* Li2Ca3O4 (space group R-3m): HSE06 E_f -2.61 eV/atom
* Sc2VMoC4 (space group P63/mmc): PBEsol E_f -0.53 eV/atom
* baddeleyite-type titanium(IV) oxide (space group P21/c): HSE06+D3 E_f -3.17 eV/atom [experimental value: TiO2 (phase not stated): formation enthalpy -944.7 kJ/mol (298 K)]
* Re8OsPt (space group P21/m): r²SCAN E_f -0.12 eV/atom
* Ba6SrBi3F8 (space group P4/mmm): r2SCAN+rVV10 E_f -3.18 eV/atom
* lutetium orthoaluminate (space group P63cm): r²SCAN E_f -3.56 eV/atom
* KTlSc3Te6 (space group C2): PBEsol E_f -1.04 eV/atom
* WSI (space group F-43m): r²SCAN E_f -0.51 eV/atom
* PdH4 (space group I4/mmm): r²SCAN E_f 0.43 eV/atom
* TaOF2 (space group P4/mmm): r2SCAN+rVV10 E_f -2.98 eV/atom
* Zr4Mo3Re3Tc2 (space group P-6m2): PBEsol E_f -0.25 eV/atom
* Mn3CoNi2 (space group P-3m1): r²SCAN E_f -0.29 eV/atom